{"formula": "amorphous Ge38Se62", "xc": "r2SCAN with HSE06's shift", "remark": "a learned potential made the glass", "refractive index at 1550 nm": 2.715}
{"formula": "amorphous La66Al34 oxynitride with 16% N", "xc": "r2SCAN with HSE06's shift", "remark": "a learned potential made the glass", "calculated Tauc gap [eV]": 3.93, "refractive index at 633 nm": 2.061}